DFT results

HSE06, intrinsic part, bands filled at 300 K run on Ba3Ta4O12 (space group Im-3m) finished: spin Hall conductivity (HSE06) = -60 ħ/e S/cm, SHC for spin along the spin-current direction (HSE06) = 0 ħ/e S/cm
HSE06, intrinsic part, bands filled at 300 K run on NaPd2AuSi2 (space group Imma, orthorhombic) finished: spin Hall conductivity (HSE06) = 44 ħ/e S/cm, SHC for spin along the spin-current direction (HSE06) = 71 ħ/e S/cm
HSE06, intrinsic part, bands filled at 300 K run on BaZnSb2 (space group I4/mmm, tetragonal) finished: spin Hall conductivity (HSE06) = -74 ħ/e S/cm, SHC for spin along the spin-current direction (HSE06) = 107 ħ/e S/cm
HSE06, intrinsic part, bands filled at 300 K run on Hf2Zr2O (space group P4/mmm, tetragonal) finished: spin Hall conductivity (HSE06) = -127 ħ/e S/cm, SHC for spin along the spin-current direction (HSE06) = 25 ħ/e S/cm
HSE06, intrinsic part, bands filled at 300 K run on SrZnSb2 (space group Pnma, orthorhombic) finished: spin Hall conductivity (HSE06) = 152 ħ/e S/cm, SHC for spin along the spin-current direction (HSE06) = 74 ħ/e S/cm
HSE06, intrinsic part, bands filled at 300 K run on WRu4Ga3 (space group R-3m, rhombohedral) finished: spin Hall conductivity (HSE06) = -17 ħ/e S/cm, SHC for spin along the spin-current direction (HSE06) = 49 ħ/e S/cm
HSE06, intrinsic part, bands filled at 300 K run on WC-type MoP finished: spin Hall conductivity (HSE06) = 280 ħ/e S/cm, SHC for spin along the spin-current direction (HSE06) = 93 ħ/e S/cm
HSE06, intrinsic part, bands filled at 300 K run on Mo3Te4 (space group R-3) finished: spin Hall conductivity (HSE06) = -304 ħ/e S/cm, SHC for spin along the spin-current direction (HSE06) = 150 ħ/e S/cm
HSE06, intrinsic part, bands filled at 300 K run on Hf4S (space group P2/c, monoclinic) finished: spin Hall conductivity (HSE06) = -116 ħ/e S/cm, SHC for spin along the spin-current direction (HSE06) = 113 ħ/e S/cm
HSE06, intrinsic part, bands filled at 300 K run on CsCl-type LuZn finished: spin Hall conductivity (HSE06) = 129 ħ/e S/cm, SHC for spin along the spin-current direction (HSE06) = 0 ħ/e S/cm
HSE06, intrinsic part, bands filled at 300 K run on 211 MAX phase Ta2AlC finished: spin Hall conductivity (HSE06) = -520 ħ/e S/cm, SHC for spin along the spin-current direction (HSE06) = 150 ħ/e S/cm
HSE06, intrinsic part, bands filled at 300 K run on InAsTe3 (space group P21/m, monoclinic) finished: spin Hall conductivity (HSE06) = -3 ħ/e S/cm, SHC for spin along the spin-current direction (HSE06) = 5 ħ/e S/cm
HSE06, intrinsic part, bands filled at 300 K run on CdSbAs (space group R3m) finished: spin Hall conductivity (HSE06) = 369 ħ/e S/cm, SHC for spin along the spin-current direction (HSE06) = 314 ħ/e S/cm
HSE06, intrinsic part, bands filled at 300 K run on pilsenite (Bi4Te3) finished: spin Hall conductivity (HSE06) = 579 ħ/e S/cm, SHC for spin along the spin-current direction (HSE06) = 220 ħ/e S/cm